Simulation summary

When N2* → 2 N* on O-precovered Rh(111) (9.9 O/nm²) (slab area 1.01 × 10⁻¹⁴ cm² per cell) is calculated with rev-vdW-DF2 (remark: not checked against measurements; the layer rearranges into a higher form than its reference, and a lower one may exist; the search may have missed a lower arrangement of the layer), the energy of reaction with all species adsorbed separately is 2.41 eV.

We ran RPBE//rev-vdW-DF2 on surface decomposition of AlHBr* to AlH* + Br* on the Al termination of Al3Ti(110) (remark: this method puts whole depositions too far uphill) and found that its energy of reaction with all species adsorbed separately is 0.29 eV.

We ran rev-vdW-DF2 on the reaction Ir(acac)2* + H* → Ir(acac)* + Hacac* on Al/Ir-terminated IrAl(110) (Hacac: acetylacetone (enol), acac: acetylacetonate) (remark: this method puts whole depositions too far uphill) and found that its energy of reaction with all species adsorbed separately is 0.22 eV.

When the dissociation of adsorbed CpH into adsorbed Cp and H on Mo(110) is calculated with r2SCAN+rVV10//rev-vdW-DF2 (remark: not checked against measurements), the energy of reaction with all species adsorbed separately is -0.73 eV.

When MoOI(ads) → MoI(ads) + O(ads) on Si-terminated tetragonal MoSi2(112) is calculated with optB88-vdW//rev-vdW-DF2 (remark: this method puts whole depositions too far uphill), the energy of reaction with all species adsorbed separately is -0.05 eV.

When the reaction Hf(NH)Cl* → Hf(NH)* + Cl* on Hf/N-terminated HfN(100) is calculated with rev-vdW-DF2 (remark: this method puts whole depositions too far uphill; the program warned about an electronic state), the energy of reaction with all species adsorbed separately is 0.85 eV.

When the reaction cyclo[CH(O)CHCHCHCH]* → (Cp)* + O* on Ni(111) is calculated with r2SCAN+rVV10//rev-vdW-DF2 (remark: not checked against measurements), the energy of reaction with all species adsorbed separately is -1.06 eV.

When the reaction CH3C(CH2)CH2* → tmm* + H* on Al-terminated RuAl(100) (tmm: trimethylenemethane) is calculated with rev-vdW-DF2 (remark: not checked against measurements), the energy of reaction with all species adsorbed separately is -0.06 eV.

When the reaction N-H* + Ru(cymene)(chd) → N-Ru(cymene)(chd·H)* (Ru(cymene)(chd) = (1,3-cyclohexadiene)(p-cymene)ruthenium) on AlN(0001) slab in which three of every four top aluminum atoms carry NH2 and the fourth carries NH3 (1.00 nm² of surface per supercell) is calculated with rev-vdW-DF2//r2SCAN+rVV10 (remark: not checked against measurements; includes a surface proton's move; the polar slab has an unscreened field), the ΔE_r for forming the adsorbed products from the non-interacting reactants, with the surface annealed is 0.61 eV.

We ran r2SCAN+rVV10//rev-vdW-DF2 on the reaction Ir(acac)* → Ir* + acac* on Ir(111) (acac: acetylacetonate) (remark: this method puts whole depositions too far uphill) and found that its energy of reaction with all species adsorbed separately is 0.57 eV.

We ran ωB97M-V//r2SCAN+rVV10 on the reaction O-H* + HfCp(NMe2)3 → O-Hf(C5H5)(NMe2)2* + HNMe2 (HfCp(NMe2)3 = (cyclopentadienyl)tris(dimethylamido)hafnium) at a full inhibitor layer of pyrrole (bound by pyrrole + OH* → C4H4N* + H2O; 3.3 per nm²) on amorphous HfO2 with 6.7 OH per nm² (1.19 nm² cell) (remark: not checked against measurements; a surface atom is drawn up, over an unknown barrier; one patch of a glass that a learned potential made; other bonds change too) and found that its energy of the adsorbed products relative to the separated reactants is -0.29 eV and its reaction energy from the separated reactants to the separated products is -0.14 eV.

When the surface reaction BO(ads) → B(ads) + O(ads) on Al/Rh-terminated RhAl(110) is calculated with rev-vdW-DF2 (remark: not checked against measurements), the energy of reaction with all species adsorbed separately is 1.00 eV.

We ran RPBE//rev-vdW-DF2 on the reaction Ru(hfac)2(CO)2* + O* → Ru(hfac)(CO)2* + CF3C(O)2CHC(CF3)O* on Ru(0001) (hfac: hexafluoroacetylacetonate) (remark: this method puts whole depositions too far uphill) and found that its energy of reaction with all species adsorbed separately is -0.46 eV.

We ran optB88-vdW//r2SCAN+rVV10 on the reaction O-H* + MoCl5 → O-MoCl4* + HCl at a full inhibitor layer of benzenethiol (bound by PhSH + OH* → C6H5S* + H2O; 2.7 per nm²) on OH-terminated amorphous Al2O3 (7.2 OH nm⁻²) (1.11 nm² of surface per supercell) (remark: not checked against measurements; one patch of a glass that a learned potential made; the separated products may be too high; the slab has a lower form) and found that its reaction energy from the separated reactants to the separated products is -1.05 eV.

We ran HSE06-D3(BJ)//r2SCAN+rVV10 on the reaction [C4H9S]* + HfCl4 → Cl* + [C4H9S]HfCl3 at a full inhibitor layer of butanethiol (bound by BuSH + OH* → C4H9S* + H2O; 3.0 per nm²), less one molecule per cell, on hydroxylated m-ZrO2(-111), bridging OH coverage 4.5 nm⁻² (1.33 nm² of surface per supercell) (remark: not checked against measurements) and found that its reaction energy from the separated reactants to the separated products is 0.62 eV.

We ran r2SCAN+rVV10//rev-vdW-DF2 on the reaction Ta((CH3)3CN)(N(CH3)2)* → Ta((CH3)3CN)* + N(CH3)2* on Si-terminated TaSi2(10-12) (remark: this method puts whole depositions too far uphill) and found that its energy of reaction with all species adsorbed separately is 0.22 eV.